Task: estimate the HISS result for near-interfacial V_O defect containing 2 added F atoms, a-Al$_{2}$O$_{3}$ on a-InGaZnO$_{4}$ (in the amorphous Al$_{2}$O$_{3}$, 1.2 Å away from interface 1) (remark: one site in one model; includes a wider rearrangement of the stack; a lower structure may be missing; not checked against measurements).
Answer: binding energy of 2 F relative to free atoms (positive = bound), with the Fermi level at the valence band maximum of amorphous InGaZnO$_{4}$ 2.25 eV, energy required to remove 2 F as free atoms, with E$_{F}$ at the mid-gap of amorphous InGaZnO$_{4}$ 5.80 eV and binding energy against dissociation into 2 free F atoms (positive = bound), at E$_{F}$ = E$_{C}$ of amorphous InGaZnO$_{4}$ 9.35 eV